Computed values

zircon-type LuAsO4, Mo atom occupying an As lattice site (Mo_As), substituted fraction x = 1/8 by DFT-r2SCAN => calculated widest gap near the Fermi level 3.492 eV, calculated gap between filled and empty levels 0.460 eV
MoTaS3Se [P3m1], I atom occupying a S lattice site (I_S) (site 1 of 3), substituted fraction x = 1/12 by r2SCAN+D3(BJ) => lattice constant a 3.298 Å, lattice constant c 12.72 Å, mean distance from the doped site to its 3 nearest neighbours 2.834 Å, change in volume per atom 3.634 %